First-principles data

wurtzite GaN (space group P6₃mc), Li atom occupying a Ga lattice site complexed with a S atom occupying a N lattice site, charge +1, spin 1, about Cs symmetry, nucleus: Ga with 4 N at 1.92 to 1.98 Å, 1.98 Å from the atom with the most spin, mean of 2 alike by r2SCAN on HSE06 geometries (remark: the isotropic part lacks core polarization; in a test radical the isotropic part was over 25% off the all-electron value) → A_iso(⁶⁹Ga) -53.2 MHz, ⁶⁹Ga anisotropic hyperfine parameter b (A∥ = a + 2b) 1.70 MHz
ZB GaAs, Ta in an interstitial position, charge +1, spin 1, about C3v symmetry, nucleus: Ga with 4 As at 2.44 to 2.48 Å, 4.75 Å from the atom with the most spin, mean of 3 alike by PBEsol on HSE06 geometries (remark: the isotropic part lacks core polarization) → A_iso(⁶⁹Ga) 10.2 MHz, ⁶⁹Ga anisotropic hyperfine parameter b (A∥ = a + 2b) 0.37 MHz
beta-Ga2O3 (space group C2/m), Ta on Ga's site, charge +1, spin 1/2, on the Ga site with 6 O at a mean 2.00 Å, about Cs symmetry, nucleus: Ga with 4 O at 1.83 to 1.85 Å, 3.34 Å from the atom with the most spin, mean of 2 alike by DD-PBE0 on HSE06 geometries (remark: sensitive to the k-mesh; rough, as it's sensitive to the k-mesh; the isotropic part lacks core polarization) → A_iso(⁶⁹Ga) 57.1 MHz, ⁶⁹Ga anisotropic hyperfine parameter b (A∥ = a + 2b) 2.07 MHz
bixbyite In₂O₃, Ga atom occupying an In lattice site complexed with a Ga atom occupying an In lattice site, charge +1, spin 1/2, on the In site with 6 O at a mean 2.18 Å and the In site with 6 O at a mean 2.19 Å, about C1 symmetry, nucleus: Ga with 5 O at 1.90 to 2.06 Å, part of the defect, 2.75 Å from the atom with the most spin by PBEsol on HSE06 geometries (remark: the isotropic part lacks core polarization) → A_iso(⁶⁹Ga) -20.0 MHz, ⁶⁹Ga anisotropic hyperfine parameter b (A∥ = a + 2b) -0.29 MHz
zinc-blende GaP (space group F4̄3m), Si atom occupying a P lattice site, charge 0, spin 1/2, about Cs symmetry, nucleus: Ga with 1 Si at 2.36 Å and 3 P at 2.36 to 2.38 Å, 2.36 Å from the atom with the most spin by PBEsol on HSE06 geometries (remark: probably depends on the cell's size; sensitive to the k-mesh; rough, as it's sensitive to the k-mesh; the isotropic part lacks core polarization) → A_iso(⁶⁹Ga) -21.2 MHz, ⁶⁹Ga anisotropic hyperfine parameter b (A∥ = a + 2b) -0.71 MHz
α-Al2O3 (space group R-3c), Ga on Al's site next to Y on Al's site, charge -1, spin 1/2, about C1 symmetry, nucleus: Ga with 4 O at 1.88 to 2.23 Å, part of the defect and with the most spin by r2SCAN on HSE06 geometries (remark: this charge is never the stable one; the isotropic part lacks core polarization; in a test radical the isotropic part was over 25% off the all-electron value) → A_iso(⁶⁹Ga) 7165 MHz, ⁶⁹Ga anisotropic hyperfine parameter b (A∥ = a + 2b) 38.3 MHz
monoclinic ZrO₂ (space group P2₁/c), Ga atom occupying a Zr lattice site complexed with an O-site vacancy, charge 0, spin 1/2, on the O site with 3 Zr at a mean 2.09 Å, about C1 symmetry, nucleus: Ga with 5 O at 1.91 to 2.10 Å, part of the defect, 4.29 Å from the atom with the most spin by HSE06 hybrid DFT (remark: this charge is never the stable one; the isotropic part lacks core polarization) → A_iso(⁶⁹Ga) 403 MHz, ⁶⁹Ga anisotropic hyperfine parameter b (A∥ = a + 2b) 10.9 MHz
4H-SiC, Ga atom occupying a Si lattice site complexed with a Mg atom occupying a Si lattice site, 4H polytype, charge -1, spin 1, on the hexagonal site of Si and the quasi-cubic site of Si, about C1 symmetry, nucleus: Ga with 4 C at 1.98 to 1.99 Å, part of the defect, 1.98 Å from the atom with the most spin by DD-PBE0 on HSE06 geometries (remark: the ground state is unsure; the isotropic part lacks core polarization) → A_iso(⁶⁹Ga) -44.8 MHz, ⁶⁹Ga anisotropic hyperfine parameter b (A∥ = a + 2b) 2.37 MHz